GdLuO3 in P3m1, 1/1 superlattice by r²SCAN => volume 13.5 Å^3/atom
Sc2Ag2Cu2InGa in P-4m2, 1 + 1 superlattice by LDA => enthalpy of formation -0.37 eV/atom
Cu2Rb2SSe in Amm2 by HSE06 => volume 32.6 Å^3/atom
TaTiNbMo3 in P2/m, 1 + 1 superlattice by PBEsol => calculated energy band gap 0.00 eV
Ba2Sr2AgAuO4F2 in C2/m, 4 + 4 superlattice by r²SCAN => effective mass of electrons 1.52 m_0
AuB2 in P6/mmm by HSE06 (remark: doubtful: it includes the strain energy of another functional's geometry) => enthalpy of formation 0.74 eV/atom
CuFe3Ir4 in P4/mmm by MS-B86bl (remark: not the ground state) => near-Fermi-level density of states (DOS, window half-width ≈ 0.4 eV) 0.983 states/eV per atom, spin polarization around the Fermi energy 0.64 %, largest single-site spin moment (m_max) 2.666 μ_B
Nb2Te2Se in C2/m by PBEsol => near-Fermi-level density of states (DOS, window half-width ≈ 0.4 eV) 0.418 states/eV per atom
AgF2 (silver(II) fluoride) in Immm by r2SCAN+D3(BJ) => ρ 5.876 g/cc, unit cell dimension a 3.412 Å, average distance between Ag and its 4 nearest neighbours 2.119 Å [measured: AgF2 (orthorhombic, Pbca): density 5.942 g/cm³]
AgBi2HgSr2 in P3m1, 2/2 superlattice by PBEsol => bulk modulus B0 36 GPa
Bi2Cd2KNa in P-3m1 by WC => near-Fermi-level density of states (DOS, window half-width ≈ 0.4 eV) 0.127 states/eV per atom
CsKCAs2 in C2/m, 4 + 4 superlattice by PBEsol (remark: doubtful) => effective mass of electrons 1.05 m_0